Simulation summary

Formula & Space group & Functional & Result & lab value \\
\hline
InSiSe$_{3}$ & P$\bar{3}$1m & rev-vdW-DF2 & ρ 5.02 g cm⁻³; energy relative to the most stable decomposition products -48 meV atom⁻¹ & - \\
ordered SrSe$_{0.2}$S$_{0.8}$ & I4/mmm & r2SCAN meta-GGA & ρ 3.79 g cm⁻³; energy relative to the most stable decomposition products 7 meV atom⁻¹; E$_{coh}$ 4.77 eV per atom & - \\
Ti3ZnO & Pm-3m & r2SCAN+rVV10 & ρ 5.52 g cm⁻³; energy relative to the most stable decomposition products 70 meV atom⁻¹; E$_{coh}$ 5.12 eV per atom; density of states at the Fermi energy 0.42 per eV per atom & - \\
La$_{2}$YO$_{3}$ & C2/m & r2SCAN+rVV10 & ρ 7.19 g cm⁻³; energy relative to the most stable decomposition products 36 meV atom⁻¹; E$_{coh}$ 6.72 eV per atom; density of states at the Fermi energy 0.30 per eV per atom & - \\
wadeite-type K$_{2}$TiSi$_{3}$O$_{9}$ & - & r2SCAN+rVV10 & ρ 3.01 g cm⁻³; energy relative to the most stable decomposition products -18 meV atom⁻¹; E$_{coh}$ 6.13 eV per atom & - \\
LiSi$_{2}$As$_{3}$ & Cc & r2SCAN+rVV10 & ρ 3.77 g cm⁻³; energy relative to the most stable decomposition products 31 meV atom⁻¹; E$_{coh}$ 3.66 eV per atom & - \\
CrSnAsO6 & P42nm & r2SCAN+U & ρ 6.10 g cm⁻³; energy relative to the most stable decomposition products 28 meV atom⁻¹ & - \\
CeSi & Pnma & r2SCAN meta-GGA & ρ 5.71 g cm⁻³; energy relative to the most stable decomposition products 11 meV atom⁻¹; E$_{coh}$ 5.06 eV per atom; density of states at the Fermi energy 1.15 per eV per atom & density 5.694 g/cm³ (X-ray) \\